First-principles data

A Fe dopant on a Zn site (FeZn) in ZnInGaO4 (R3m) (ordered cell, q = +2, 4 unpaired spins, no phonon-electron scattering, n_def = 1e20 cm⁻³, isotropic average) was studied in HSE06 (partly with r2SCAN force constants) + T-matrix and Boltzmann transport (remark: the same calculation in r2SCAN missed its lab check on dopants that give free carriers; the defect's scattering is probably a little low; leaves out scattering by the defect's spin or reorientation; the real, disordered material conducts heat much less well), where its thermal conductivity (lattice part, 200 K) equals 33.2 W/m-K, its thermal conductivity (lattice part, 400 K) equals 15.2 W/m-K and its thermal conductivity (lattice part, 600 K) equals 9.97 W/m-K.

Within r2SCAN + T-matrix and Boltzmann transport, a Ga dopant on an Al site (GaAl) in alpha-Al2O3 (R-3c) (neutral defects, 1 × 10²⁰ cm⁻³, directionally averaged) (remark: this method missed its lab check) is found to have a thermal conductivity (lattice part, 200 K) of 59.1 W/m-K, a thermal conductivity (lattice part, 400 K) of 24.2 W/m-K and a thermal conductivity (lattice part, 600 K) of 15.9 W/m-K.